α-cristobalite SiO<sub>2</sub>(101) surface with 4.9 single silanol groups per nm², band of the Si-O stretch of O bonded to Hf and Si (one mode per cell) at the reacting site after the step O-H* + HfCp2Me2 → O-Hf(C5H5)2Me* + CH4, cell area 1.6 nm² / r2SCAN+rVV10 (remark: the product may have lower forms) / mean bond distance of the stretching bonds: 1.598 Å / longitudinal interatomic force constant (Cartesian IFC) of the bond: 28.3 eV/Å² / contrib. of named motion to band: 58 %
amorphous indium gallium oxide with an atomic In:Ga ratio of 3:1, O atom (neighbours In at 2.12 Å (which has 5 O), In at 2.21 Å (5 O), In at 2.21 Å (6 O), In at 2.23 Å (6 O); 2.67 Å from the defect) at an O vacancy (charge 0; the missing O was bonded to 4 In; nearest metals In at 1.8 Å, In at 2.0 Å, In at 2.4 Å, In at 2.6 Å and In at 3.3 Å) / r2SCAN ΔSCF (remark: not checked against measurements; a learned potential made the glass; it may ionize in a larger cell) / O 1s binding energy relative to the average for oxygen in the defect-free film: -0.01 eV
baddeleyite-type HfO<sub>2</sub>, Nb<sub>Hf</sub>–Si<sub>Hf</sub>, charge -1, spin 1, about C1 symmetry, nucleus: O with 2 Hf at 2.01 to 2.07 Å and 1 Nb at 2.15 Å, 2.15 Å from the atom with the most spin / HSE / ¹⁷O isotropic hyperfine coupling constant: 2.30 MHz / ¹⁷O dipolar hyperfine coupling T (A∥ = a<sub>iso</sub> + 2T): -1.89 MHz / ¹⁷O quadrupolar coupling constant C<sub>Q</sub>: -1.63 MHz / asymmetry of the EFG tensor: 0.50 / net unpaired spin inside the atomic Voronoi polyhedron: 0.070 electrons / N<sub>s</sub>↑ − N<sub>s</sub>↓ in the atom's PAW sphere: -0.001 electrons
fluorinated (010) surface of β-Ga<sub>2</sub>O<sub>3</sub>, with terminal and bridging F at 2.9 and 8.7 nm⁻² respectively, etch step *GaF3 + HCl(g) → *GaF3-Cl + H (on 1 O), where Cl is shared with Ga (HCl splitting its H-Cl bond), 1.37 nm² surface cell / HSE06-D3(BJ)//r2SCAN+rVV10 (remark: not checked against measurements; other bonds change too; the product isn't quite the equation's; the surface is metastable, as it has a lower form) / E<sub>rxn</sub> (product minus isolated reactants): -0.95 eV